Simulation summary

A Cl atom (bonded to Al) of intact adsorbed AlCl3 on hydroxylated w-ZnO(0001) with a bridging OH coverage of 5.6 nm⁻² (adsorbed at a surface density of 0.92 × 10¹⁴ per cm²) was studied in r2SCAN on r2SCAN+rVV10 geometries (remark: the slab has an unscreened polarization field; partly dissociated, with a bond stretched by over 18%; at best metastable, as a reacted form is lower; a bond of the surface opens), where its Bader charge on Cl in the ground state equals -0.82 e, its atoms-in-molecules (AIM) charge on Cl with the core vacancy present and its charge counted equals 0.02 e and its adsorbate's uptake of Bader electrons in response to core ionisation (overstates the charge transfer) equals 0.17. Within r2SCAN on r2SCAN+rVV10 geometries, a Cl atom (bonded to Al) of intact adsorbed AlCl3 on bare GaN(10-10) (coverage 1.01 per nm²) (remark: at best metastable, as a reacted form is lower) is found to have a Bader charge on Cl in the ground state of -0.80 e, an atoms-in-molecules (AIM) charge on Cl with the core vacancy present and its charge counted of 0.00 e and an adsorbate's uptake of Bader electrons in response to core ionisation (overstates the charge transfer) of 0.19. A Cl atom (in Cl4Mo; bonded to Mo, and to Au of the surface; one of 2 alike) of the adsorbed product of the step MoCl5 → MoCl4* + Cl* on pristine Au(111) (adsorbed at a surface density of 0.86 × 10¹⁴ per cm²) was studied in r2SCAN on r2SCAN+rVV10 geometries (remark: the real surface's full reconstruction is left out; the product may have lower forms), where its Bader charge on Cl in the ground state equals -0.50 e, its atoms-in-molecules (AIM) charge on Cl with the core vacancy present and its charge counted equals 0.01 e and its adsorbate's uptake of Bader electrons in response to core ionisation (overstates the charge transfer) equals 0.63. Within r2SCAN on r2SCAN+rVV10 geometries, a Cl atom (bonded to Ta) of intact adsorbed TaCl5 on bare cubic TaN(100), distorted (coverage 0.65 per nm²) (remark: the thin slab distorts; the surface is metastable, as it has a lower form; a charge-transfer final state, so the main line may lie higher) is found to have an atoms-in-molecules (AIM) charge on Cl with the core vacancy present and its charge counted of 0.01 e and an adsorbate's uptake of Bader electrons in response to core ionisation (overstates the charge transfer) of 0.77. Within r2SCAN meta-GGA, the bound Cl–vacancy pair, with the vacancy on the N site, in NW in No. 221 (Cl coordinated by 4 W and 8 N) is found to have a net Bader charge of chlorine of -0.79 e and a V_Bader(Cl) of 15.0 Å3. Within r2SCAN meta-GGA, an added chlorine atom in amorphous Ru70Ta30 (in one cell, at the highest saddle of the easiest endless path, with nearby atoms Ru 2.29, Ru 2.37, Ta 2.38, Ta 2.42, Ru 2.48, Ru 2.68, Ta 3.01 Å away) (remark: a learned potential made the glass) is found to have a QTAIM charge on Cl of -0.78 e, a rough estimate of the partial volume of chlorine of 16.7 Å3 and a max. host atom displacement (Ru moves most) of 0.77 Å. Within r2SCAN on r2SCAN+rVV10 geometries, a Cl atom (in a molecule with no bond to the surface; bonded to W; one of 6 alike) of intact adsorbed WCl6 on a-SiO2 (4.1 OH/nm²) (adsorbed at a surface density of 0.69 × 10¹⁴ per cm²) (remark: one small patch, and a learned potential made the glass; the surface is metastable, as it has a lower form) is found to have a Bader charge on Cl in the ground state of -0.41 e and a range of initial-state Cl 2p3/2 core-level shifts among like atoms (max − min) of 0.71 eV.